At the transition-state theory on r2SCAN+rVV10 level, one adsorbed V atom on an Ir(100) substrate (remark: this method missed its lab check on barriers; the prefactor is assumed, and may be tenfold off) shows a k_ex per path, adatom ↔ surface atom (T = 25 °C) of 6.8e-09 s⁻¹, a k_ex per path, adatom ↔ surface atom (T = 100 °C) of 0.00011 s⁻¹, a k_ex per path, adatom ↔ surface atom (T = 250 °C) of 6.7 s⁻¹ and a k_ex per path, adatom ↔ surface atom (T = 400 °C) of 3100 s⁻¹. At the transition-state theory on r2SCAN+rVV10 level, one Ti adatom on the Au(111) surface biaxially compressed by 3% (remark: not checked against measurements; the adatom is metastable, as it's lower once it enters or rearranges the surface; a lower route may have been missed; the prefactor is assumed, and may be tenfold off) shows a k_ex per path, adatom ↔ surface atom (T = 25 °C) of 30000 s⁻¹, a k_ex per path, adatom ↔ surface atom (T = 100 °C) of 1.2e+06 s⁻¹, a k_ex per path, adatom ↔ surface atom (T = 250 °C) of 8e+07 s⁻¹ and a k_ex per path, adatom ↔ surface atom (T = 400 °C) of 8.2e+08 s⁻¹. According to transition-state theory on r2SCAN+rVV10, one adsorbed Fe atom on an Ag(100) substrate (remark: this method missed its lab check on barriers; the prefactor is assumed, and may be tenfold off) has a k_ex per path, adatom ↔ surface atom (T = 25 °C) of 140000 s⁻¹, a k_ex per path, adatom ↔ surface atom (T = 100 °C) of 4.4e+06 s⁻¹, a k_ex per path, adatom ↔ surface atom (T = 250 °C) of 2.3e+08 s⁻¹ and a k_ex per path, adatom ↔ surface atom (T = 400 °C) of 2e+09 s⁻¹. According to transition-state theory on PBEsol, a single Co adatom on Ta(110) with 0.25 ML Ti substituted into the top layer (remark: not checked against measurements; functionals disagree on its spin; the added element's arrangement is assumed; the prefactor is assumed, and may be tenfold off) has a k_ex per path, adatom ↔ surface atom (T = 25 °C) of 1.6e-06 s⁻¹, a k_ex per path, adatom ↔ surface atom (T = 100 °C) of 0.0067 s⁻¹, a k_ex per path, adatom ↔ surface atom (T = 250 °C) of 93 s⁻¹ and a k_ex per path, adatom ↔ surface atom (T = 400 °C) of 18000 s⁻¹. According to transition-state theory on r2SCAN+rVV10, a Mo self-adatom on Mo(110) with 25 at.% Ir in the outermost layer (remark: not checked against measurements; the added element's arrangement is assumed; the prefactor is assumed, and may be tenfold off) has a k_ex per path, adatom ↔ surface atom (T = 25 °C) of 1.5e-18 s⁻¹, a k_ex per path, adatom ↔ surface atom (T = 100 °C) of 1.8e-12 s⁻¹, a k_ex per path, adatom ↔ surface atom (T = 250 °C) of 1.6e-05 s⁻¹ and a k_ex per path, adatom ↔ surface atom (T = 400 °C) of 0.12 s⁻¹. According to transition-state theory on RPBE with r2SCAN+rVV10's prefactor, one Ni adatom on the Al(111) surface biaxially compressed by 3% (remark: not checked against measurements; the prefactor is assumed, and may be tenfold off) has a k_ex per path, adatom ↔ surface atom (T = 25 °C) of 78000 s⁻¹, a k_ex per path, adatom ↔ surface atom (T = 100 °C) of 2.6e+06 s⁻¹, a k_ex per path, adatom ↔ surface atom (T = 250 °C) of 1.4e+08 s⁻¹ and a k_ex per path, adatom ↔ surface atom (T = 400 °C) of 1.3e+09 s⁻¹. According to transition-state theory on r2SCAN+rVV10, a single Co adatom on Cu(111) with 0.25 ML Pb substituted into the top layer (remark: not checked against measurements; the added element's arrangement is assumed; the prefactor is assumed, and may be tenfold off) has a k_ex per path, adatom ↔ surface atom (T = 25 °C) of 5.2e-06 s⁻¹, a k_ex per path, adatom ↔ surface atom (T = 100 °C) of 0.019 s⁻¹, a k_ex per path, adatom ↔ surface atom (T = 250 °C) of 220 s⁻¹ and a k_ex per path, adatom ↔ surface atom (T = 400 °C) of 40000 s⁻¹.